Computed values

Q: What does ωB97M-V/SMD//B3LYP-D4 give for the aqueous oxidation of the Si-Ge bond of SiH(OH)2-GeH3 (a cluster model of SiGe) by ClO⁻ (3 further explicit waters, etchant at 1 mol/L, multistep oxidation) (remark: this method missed its lab check; only the oxidant's O transfer was searched, and its Cl transfer may be much faster; ωB97M-V's barriers for Ge and SiGe are far above those from measured etch rates)?
A: The Gibbs free energy barrier at 25 °C (largest rise from the reactants or any preceding minimum) is 34.7 kJ mol⁻¹, the per-bond log10 TST rate (rate in s⁻¹) for 1 M etchant at T = 25 °C is 6.7 and the log10 of the bimolecular Eyring rate constant per bond (L mol⁻¹ s⁻¹, 25 °C, dilute limit) is 6.7.

Task: estimate the harmonic transition-state theory on RPBE//rev-vdW-DF2 result for Ir–acac bond scission in Ir(acac)(CO)2* yielding Ir(CO)2* + acac* on Ir(211) precovered by 4.4 Al per nm² (1.82 nm² cell, acac: acetylacetonate) (remark: an adsorbed state may be short-lived; no saddle, as the path falls straight to the products; may be too fast, as any rise to the separated fragments isn't counted).
Answer: decadic logarithm of the forward rate coefficient in s⁻¹ at 200 °C 8.4, decadic logarithm of the forward rate coefficient in s⁻¹ at 300 °C 8.9 and decadic logarithm of the forward rate coefficient in s⁻¹ at 400 °C 9.3

Q: What does HSE06 on r2SCAN+rVV10 geometries give for zinc-blende-type ZnO alloyed with Ti, with cation-site fractions of 4.17% Ti and 4.17% compensating vacancies (fully relaxed, single Zn44Ti2O48 SQS) (remark: not checked against measurements)?
A: The VBM relative to wurtzite, aligned at the anions is 0.08 eV and the ΔCBM vs. wurtzite, anion alignment is -0.13 eV.

Q: What does DD-r2SCAN give for a Zn-site vacancy in cubic ZnS (overall spin moment 0 μB when the defect charge is 0, 1 μB when it is -1) (remark: one charge is never the lowest (negative U); one vibration describes it poorly; from an extrapolated curve; such values missed their lab check)?
A: The Huang–Rhys factor in charge state 0, starting from the geometry of charge state -1 is 29.

Task: estimate the rev-vdW-DF2 on r2SCAN+rVV10 geometries result for the reaction Ta-N + CH3OH → Ta-OCH3 + H-N of one molecule with one Ta-N bond in amorphous Ta3N5 (lowest found in a search over such bonds) (remark: the same calculation in r2SCAN+rVV10 missed its lab check on reaction energies; a learned potential made the glass; the search is unsure in glasses with a metal; the attacked bond doesn't fully break).
Answer: energy change on reaction, starting from the free gas and the gas-free glass (negative when favoured) -0.10 eV

Task: estimate the r2SCAN ΔSCF on r2SCAN+rVV10 geometries result for a surface N atom (bonded to 3 Ga, and to Al of the adsorbate; level with the adsorbate-free surface's top heavy atom) beside intact adsorbed AlMe2Cl on clean GaN(10-10) (surface coverage 1.01 nm⁻²) (remark: its lab check passed, but had no case like this; at best metastable, as a reacted form is lower).
Answer: N 1s binding energy (referenced to the vacuum level of the adsorbate-free surface, calibrated to one measured line) 401.60 eV, EB(N 1s) − EB(substrate N 1s) -0.19 eV, N 1s CLS in the initial-state approximation, relative to the substrate peak -0.50 eV and final-state (screening) contribution to the N 1s binding energy shift from the substrate line 0.31 eV

Q: What does LAK ΔSCF on r2SCAN geometries give for a Ga atom (neighbours O at 1.85, 1.87, 1.87 and 1.90 Å; nearest metal Ga at 2.97 Å; 2.41 Å from the defect) at interstitial H (charge +1; as a hydroxyl; nearest metals Ga at 2.4 Å, Ga at 2.7 Å, Ga at 3.1 Å, Ga at 3.3 Å and Ga at 3.3 Å) in amorphous Ga2O3 (remark: not checked against measurements; a learned potential made the glass; without the cell's charged background, about 0.2 eV higher per unit of positive charge)?
A: The Ga 2p core-level shift (CLS) from the mean Ga binding energy in the pristine film is 0.72 eV.

Q: What does r2SCAN molecular dynamics give for the recoil ejection of Cu from the surface of initially bare Cu(111), then modified (added H: 6.1 per nm²) (kick along the outward normal to the Cu atom, which has 9 Cu-Cu and 2 Cu-H bonds to the surface and lies 0.94 Å below the highest atom, 0.66 nm² cell at 0 K, one trajectory after a recoil of 5.279 eV)?
A: The angle of departure from the surface normal as the recoiling CuH comes clear is 16 °, the translational kinetic energy of CuH parallel to the surface at the moment of escape is 0.02 eV, the ro-vibrational KE of CuH upon detachment from the surface is 0.25 eV, the kinetic energy Ek of the slab as the CuH comes free of the surface is 0.25 eV and the greatest atomic displacement in the substrate at the instant the recoiling CuH escapes is 0.20 Å.